Computed values

- Li₃SrCuN₂ (Imma), temperature: 300: Boltzmann equation in PET-MAD, on a structure that the potential relaxed and DFT didn't share of the lattice thermal conductivity that is tunnelling between modes at 300 K by the Boltzmann equation in a learned potential 3 %, share of the heat-carrying phonons' scattering that is by four-phonon collisions at 300 K by the Boltzmann equation in a learned potential 8 %, free path beyond which half of the heat is carried at 300 K by the Boltzmann equation in a learned potential 16.8 nm